compound; symmetry; system; method; remark; result
the reaction MoHCp2* → MoCp2* + H* on Si-terminated Mo3Si(110); -; -; optB88-vdW//rev-vdW-DF2; this method puts whole depositions too far uphill; energy of reaction with all species adsorbed separately 0.19 eV
supported W_2 cluster on bare α-MoO3(010); -; lowest form found, unreacted with the surface; PBEsol; "the same calculation in r2SCAN+rVV10 missed its lab check; a much lower form may have been missed"; "formation energy per atom with respect to bulk metal 1.26 eV; average binding energy per atom of the supported cluster, free-atom reference (positive = bound) 7.88 eV"
hydrogen-passivated Si0.5Ge0.5(100)-2×1 surface (one H on each dimer atom); -; "C atom (in C2H5Zn; bonded to 3 H and C) of reacted ZnEt2 (split into C2H5Zn (on Ge) and C2H5 (on Si)), coverage 0.82 per nm²"; r2SCAN on r2SCAN+rVV10 geometries; "one random arrangement of the alloy; other products may be lower"; "ground-state Bader charge of C 0.02 e; Bader atomic charge q(C) in the core-hole final state, hole charge counted -1.08 e; extra electrons in the adsorbate's Bader volumes with the core hole relative to the ground state (overestimate of charge transfer) 0.27"
monoclinic ZrO2; -; N at the O position, charge -1, on the O site with 4 Zr at 2.15 to 2.27 Å, atom: O with 3 Zr at 2.05 to 2.14 Å, 4.3 Å from the defect; r2SCAN; -; "ground-state Bader charge of O -1.31 e; O Bader charge variation ΔQ with respect to the perfect lattice -0.01 e"
w-GaN:(Zn,O) with Zn substituting 2.08% of cations and O substituting 2.08% of anions; -; stress-free, one quasi-random Ga47ZnN47O cell, single domain; r2SCAN; the same calculation in r2SCAN+rVV10 missed its lab check; "d33 2.5 pm/V; d31 -1.3 pm/V; d15 -3.0 pm/V; d33,f with in-plane substrate clamping, along c 1.87 pm/V"
gas-phase dissociative electron attachment e⁻ + InBr3(NCMe) → InBr3⁻ + MeCN; -; NCMe: acetonitrile; ωB97M-V//ωB97X-D3(BJ); not checked against measurements; thermochemical reaction threshold ΔE(0 K) -1.57 eV
the gas-phase dissociation CuCl(OH2)⁻ (in loosely held pieces) → Cu(OH2) + Cl⁻; -; -; ωB97M-V//ωB97X-D3(BJ); not checked against measurements; energy change on dissociation at 0 K 1.71 eV
SiH3(NMe2) adsorbed on a free sheet of graphene; -; coverage 0.77 per nm², intact; r2SCAN+rVV10; -; "shortest non-bonded adsorbate Si to surface C distance 3.50 Å; largest change in silicon-hydrogen bond length on adsorption 0.013 Å"
bare Co(0001) slab; -; "reaction [C4H9S]* + HfCl4 → Cl* + [C4H9S]HfCl3 at a full inhibitor layer of butanethiol (bound by BuSH → C4H9S* + ½ H2; 6.1 per nm²), less one molecule per cell,, 1.47 nm² cell"; rev-vdW-DF2//r2SCAN+rVV10; "not checked against measurements; the separated products may be too high"; energy of the separated products relative to the separated reactants 1.43 eV
N3 Ta4; No. 139; migration of the Al_Ta–Va_Ta pair, an ordered alloy; optB86b-vdW on r2SCAN geometries; the same calculation in r2SCAN missed its lab check; Q at fixed vacancy concentration 3.62 eV
LaScO3 with the perovskite structure; -; stress-free, space group Pnma, pseudocubic axes a ≤ b ≤ c; PBEsol on r2SCAN+rVV10 geometries; not checked against measurements; "a-axis Born effective charge averaged over the La atoms 3.97 e; bb component of the Born effective charge tensor averaged over La sites 4.34 e; average Born effective charge of La along the c axis 4.34 e; a-axis Born effective charge averaged over the Sc atoms 4.04 e; bb component of the Born effective charge tensor averaged over Sc sites 4.05 e; average Born effective charge of Sc along the c axis 4.05 e"
Rh; No. 225; I interstitial migration, on the way I takes a site of Rh and pushes that atom out, under 1 bar each of HI and H2, as if the solution stayed dilute and no compound formed; r2SCAN+rVV10 + harmonic transition-state theory on rescaled r2SCAN geometries and vibrations; "not checked against measurements; the small cell strains the interstitial, raising its energy; the small cell strains the saddle, raising its energy; one saddle of the network is mostly a move of host atoms, with an assumed prefactor; the barrier differs much at the rougher settings that chose the path"; "log10 permeability in atoms/(m·s) at 100 °C -109.6; log10 permeability in atoms/(m·s) at 400 °C -52.9; log10 permeability in atoms/(m·s) at 800 °C -26.6"
reaction W(CH3C(CH2)(CH3)N)((CH3)3CN)(N(CH3)2)2* → W((CH3)3CN)(N(CH3)2)2* + CH3C(CH2)(CH3)N* on W(110); -; -; harmonic transition-state theory on r2SCAN+rVV10//rev-vdW-DF2; "the same calculation in rev-vdW-DF2 missed its lab check on barriers; no saddle, as the path falls straight to the products"; "log10 of the forward rate constant in s⁻¹ at 200 °C 11.0; log10 of the forward rate constant in s⁻¹ at 300 °C 11.3; log10 of the forward rate constant in s⁻¹ at 400 °C 11.6; log₁₀(k_−1/s⁻¹), reverse step, per site with θ = 1 for each reacting adsorbate, T = 300 °C -3.8"
aqueous [Co(C2H8N2)2(H2O)2]²⁺; -; "octahedral, quartet, ligand bound by 4 amine N; ligand, in any protonation state: ethylenediamine"; ωB97M-V/SMD//B3LYP-D4 with no outer waters; -; "highest occupied orbital eigenvalue εH -9.052 eV; lowest virtual orbital energy εL (possibly a diffuse state) 0.701 eV; continuum solvation energy -788.8 kJ/mol; dipole moment in the center-of-mass frame 0.08 D"
gaseous Ge(SiMe3)Cl3; -; name: trichloro(trimethylsilyl)germane; binary-encounter-Bethe (BEB) theory on Hartree-Fock orbitals with an ωB97M-V threshold; not checked against measurements; "peak value of the total electron ionisation cross-section Q_ion 23.3 Å²; electron impact energy at maximum σ_ion 70 eV"
gas-phase dissociative electron attachment e⁻ + SnMeBr3 → SnBr3 + CH3⁻; -; -; PBE0-D3(BJ)//ωB97X-D3(BJ); not checked against measurements; thermochemical reaction threshold ΔE(0 K) 2.74 eV
amorphous indium gallium zinc oxide with an atomic ratio of In:Ga:Zn = 5:1:6; -; "hydroxyl's O at interstitial H (charge -1; with two electrons trapped on metals)"; HSE06 on r2SCAN geometries; "such values missed their lab check; a learned potential made the glass; most sites may ionize in a larger cell; some sites aren't minima in HSE06; most sites include a lasting rearrangement of the glass; most sites are probably less stable than at charge +1"; "mean magnitude of the ¹⁷O quadrupolar coupling constant C_Q over 16 sites 5.27 MHz; min abs(C_Q) of ¹⁷O over 16 sites 2.80 MHz; max abs(C_Q) of ¹⁷O over 16 sites 6.71 MHz; SD (1σ) of abs(C_Q) for ¹⁷O over 16 sites 1.14 MHz; absolute value of C_Q(¹⁷O), averaged over the 4 sites with 2 In + 1 Zn coordination 5.11 MHz; absolute value of C_Q(¹⁷O), averaged over the 5 sites with 1 In + 1 Zn coordination 5.51 MHz"
amorphous Si3N4 slab terminated by F (4.3 per nm²) and NH (4.3 per nm²); -; reaction Mo(CO)6 → MoC6O6* (in which the surface's Si-N bond parts), 1.16 nm² cell; ωB97M-V//r2SCAN+rVV10; "r2SCAN+rVV10 missed its lab check on barriers; its edge-sharing tetrahedra may be unusually reactive; one patch of a glass that a learned potential made; the slab has a lower form"; "ΔE‡ (from the adsorbed state) 2.30 eV; ETS relative to the separated reactants 1.65 eV"
gas-phase reaction Si(CH3)3(OCH3) + cyclo[NHSiH2NHSiH2] → Si(CH3)3(NHSiH2NHSiH2OCH3); -; "second reactant: a molecular model of a silazane ring of two Si; surface modeled: silicon nitride"; ωB97M-V//ωB97X-D3(BJ); "not checked against measurements; a structure keeps a stray imaginary mode"; ΔH‡(298 K) relative to separated reactants on the singlet surface 44.4 kJ/mol
CHC* dissociation into CH* and C* on Ru(0001) with 5.9 preadsorbed I atoms per nm²; -; 1.02 nm² cell; optB88-vdW//rev-vdW-DF2; not checked against measurements; energy of reaction with all species adsorbed separately -0.30 eV
aqueous [ZrF2(OH)3(H2O)]⁻; -; octahedral, singlet; ωB97M-V/SMD//B3LYP-D4 with no outer waters; -; "intrinsic atomic orbital (IAO) charge of the Zr atom 1.74 e; average IAO charge per F ligand -0.65 e; average IAO charge per hydroxide ligand -0.53 e; OH2 ligand group charge from intrinsic atomic orbital analysis 0.14 e; intrinsic atomic orbital (IAO) charge of the most positive hydrogen 0.430 e"
reaction of the NH2O⁻ anion with SiF3–OSiH3 (model compound for SiO2) that cleaves the Si–O linkage in water; -; 3 further explicit waters, etchant at 1 mol/L, associative path; DLPNO-CCSD(T)/CBS//B3LYP-D4 plus ωB97M-V/SMD solvation; this method missed its lab check; "Gibbs energy change ΔG for forming the prereaction complex from the separated reactants at 25 °C 49.4 kJ/mol; G_rel of the 1st intermediate (adduct, T = 25 °C, referenced to separated reactants) -40.2 kJ/mol; Gibbs energy change from the separated reactants to transition state 2 (formation of the Si–O bond accompanied by hydrogen transfer) at 25 °C -17.7 kJ/mol; ΔG(IM2) relative to isolated reactants (adduct, T = 25 °C) -78.4 kJ/mol; free energy of the third transition state (Si-N bond breaking) with respect to the isolated reactants at 25 °C -50.0 kJ/mol; Gibbs energy ΔG at 25 °C of the third intermediate (an adduct) referenced to infinitely separated reactants -79.7 kJ/mol"
anatase-based superlattice with TiO2 and SnO2 layers parallel to the (001) plane; -; 3 and 1 cation planes in turn, stress-free, space group P-4m2; r2SCAN+rVV10; not checked against measurements; "mean Ti–X distance (X = bonded atom) 1.957 Å; shortest Ti–ligand distance 1.943 Å; effective coordination number of Ti 6; largest Ti displacement magnitude u_max from ideal positions 0.12 Å; mean Sn–X distance (X = bonded atom) 2.024 Å; shortest Sn–ligand distance 1.989 Å"
H/Si(001)-(2×1) (H on the remaining sites, one P at the other end of the first atom's dimer); -; reaction Cl* + H* → HCl(g) (recombinative desorption) at neighbouring atoms of two dimers in one row (Si-Cl and Si-H), no H on P, 2.36 nm² cell; RPBE//r2SCAN+rVV10; not checked against measurements; reaction energy to the separated products 2.79 eV
appearance of S⁺ from gaseous WSF4 under electron impact (co-products: WF4 + 2 e⁻); -; -; PBE0-D3(BJ)//ωB97X-D3(BJ); not checked against measurements; thermochemical reaction threshold ΔE(0 K) 15.41 eV
gas-phase dissociative electron attachment e⁻ + Al(tBu)2 → Al(tBu) + tBu⁻; -; -; B2GP-PLYP-D3(BJ)//ωB97X-D3(BJ); not checked against measurements; thermochemical reaction threshold ΔE(0 K) 1.47 eV
N1 Ta1; No. 225; random distribution of nitrogen vacancies, 12.0 per 100 lattice sites, or 24% of the N sites; r2SCAN on PBEsol geometries; the perfect host distorts too; "approximate relative contribution of tantalum to the PDOS at EF 90 %; approximate relative contribution of nitrogen to the PDOS at EF 10 %"
amorphous indium gallium zinc oxide with an atomic ratio of In:Ga:Zn = 2:1:1; -; "Ga atom (bonded to 4 O; 3.01 Å from the defect) at interstitial H (charge -1; as H on metal; nearest metals Zn at 1.7 Å, Zn at 1.7 Å, In at 2.5 Å, Ga at 3.0 Å and Zn at 3.2 Å)"; r2SCAN; "not checked against measurements; a learned potential made the glass; usually not the lowest form at this charge; without the cell's charged background, about 0.2 eV higher per unit of positive charge; with the core hole its sign may differ"; "initial-state contribution to the Ga 1s binding energy shift from the average over Ga atoms in the defect-free film -0.12 eV; initial-state Ga 1s core-level binding energy shift relative to the same atom in the defect-free structure -0.08 eV"
H3PO4-assisted hydrolysis of the Si–N bond in the SiCN cluster model Si(NH2)3-NHSi(CH3)3 in aqueous solution; -; 3 further explicit waters, etchant at 1 mol/L, associative path; ωB97M-V/C-PCM//B3LYP-D4; this method missed its lab check; "Gibbs energy change ΔG for forming the prereaction complex from the separated reactants at 25 °C 2.8 kJ/mol; G_rel of the 1st TS (forming Si–O bond, 25 °C, zero at separated reactants) 15.6 kJ/mol; G_rel of the 1st intermediate (adduct, T = 25 °C, referenced to separated reactants) 15.3 kJ/mol; relative Gibbs energy of TS2 (2 H transfers, 25 °C, separated reactants = 0) 26.0 kJ/mol; ΔG(IM2) relative to isolated reactants (adduct, T = 25 °C) -43.8 kJ/mol; Gibbs energy ΔG at 25 °C of the third intermediate (an adduct) referenced to infinitely separated reactants -31.1 kJ/mol"
Cl-transfer step from adsorbed AlCl2 to the Cu(111) surface, AlCl2* → AlCl* + Cl*; -; -; harmonic transition-state theory on rev-vdW-DF2; this method missed its lab check on barriers; "log10 of the forward rate constant in s⁻¹ at 200 °C 9.4; log10 of the forward rate constant in s⁻¹ at 300 °C 10.0; log10 of the forward rate constant in s⁻¹ at 400 °C 10.3; log₁₀(k_−1/s⁻¹), reverse step, per site with θ = 1 for each reacting adsorbate, T = 300 °C 11.9"
alpha-quartz SiO2; No. 154; vacancy–H defect pair (Va_Si–H_i), charge 0, spin 1/2, about C1 symmetry, nucleus: O with 1 O at 1.33 Å, part of the defect and with the most spin; r2SCAN on HSE06 geometries; -; "¹⁷O quadrupolar coupling constant CQ 20.1 MHz; Voronoi spin population of the atom 0.710 electrons"
amorphous indium gallium zinc oxide with an atomic ratio of In:Ga:Zn = 1:3:6; -; "O atom (neighbours Ga at 1.84 Å (which has 3 O), Ga at 1.85 Å (4 O), Zn at 1.96 Å (4 O); 3.06 Å from the defect) at an O vacancy (charge +1; the missing O was bonded to 2 Ga and 2 Zn; nearest metals Ga at 1.9 Å, Zn at 2.4 Å, Zn at 2.4 Å, Ga at 2.7 Å and Ga at 3.5 Å)"; HSE06 on r2SCAN geometries; "not checked against measurements; a learned potential made the glass; this form is never the stable one in HSE06"; "¹⁷O isotropic hyperfine coupling constant -39.9 MHz; oxygen-17 principal hyperfine parameter A of smallest magnitude -25.8 MHz; ¹⁷O hyperfine principal value (intermediate in magnitude) -26.1 MHz; ¹⁷O HFC tensor principal value of greatest magnitude -67.8 MHz"